At the DD-RSH-CAM with spin-orbit coupling level, Hg3MgS4 (P-43m, cubic) shows a theoretical bandgap difference (lowest direct − fundamental, DD-RSH-CAM) of 0.00 eV.
At the r²SCAN level, RbLiO (Pnma) shows a self-trapped hole (STH) binding energy of 0.66 eV and a hole polaron level above the VBM of 1.60 eV.
At the HSE level, CsLiO (Cmce) shows a theoretical energy gap of 2.43 eV.
According to r²SCAN, the (001) surface of Al4Sn3Ta3S20 (P1) has a surface formation energy of 0.03 J/m^2.